Na$_{2}$Li$_{2}$CaP$_{2}$ (space group R$\bar{3}$m), keeping the Na$_{2}$Li$_{2}$SrP$_{2}$ lattice; DD-RSH-CAM+SOC; calculated smallest direct gap: 1.847 eV